Computed values

formula, space group, case, functional, result
Rb2SiI6, Fm-3m, start: r²SCAN, GW (G₀W₀@r²SCAN), computed band gap Eg 1.63 eV
caesium metaphosphate (CsPO3), "P21, no. 4", -, r²SCAN, ion-clamped dielectric constant (r²SCAN) 2.31
Ag3F8, "P21/c, no. 14", -, r²SCANh, computed Eg^dir 2.02 eV; calculated density 5.29 g/cc
MgNiO2, P4/mmm, -, PBEsol, bandwidth W of the frontier d states 3.88 eV; dominant hopping parameter t for the frontier d bands 0.395 eV; on-site energy spread within the frontier d manifold 1.12 eV
TaNa4O4Cl, "C2/m, no. 12", -, PBE, magnetization M 0.00 μ_B/atom
MnGdB4, "Cmmm, no. 65", -, r²SCAN, max. atomic moment 6.99 Bohr magnetons; magnetic polarization J 1.00 T; abs((N_↑ − N_↓)/(N_↑ + N_↓)) at EF 50 %; energy of the lowest non-ferromagnetic order relative to the ferromagnetic state -52 meV per magnetic atom
IrAgF6, "R-3, no. 148", -, r²SCAN+rVV10, volume per atom 13.6 Å^3/atom
InLiF4, "I41/a, no. 88", -, HSE06, computed Eg^dir 7.02 eV
In2AuCa, "Cmcm, no. 63", -, r²SCAN, shear modulus G 35 GPa; modulus of elasticity 88 GPa
Al2GdSi2, "P-3m1, no. 164", -, r²SCAN, bulk modulus K 81 GPa
Ag2HgSnSe4, I222, -, r²SCAN+rVV10, magnetization M 0.00 μ_B/atom
Zn3(SO4)2(TeO3), P1, -, r²SCAN with spin-orbit coupling, "r2SCAN spin splitting at the valence band maximum 1 meV; αR (VBM, r2SCAN) 0.01 eV Å; CB-edge spin splitting Δc from r2SCAN 214 meV; valley splitting at the valence band maximum (r2SCAN) 0.000 meV"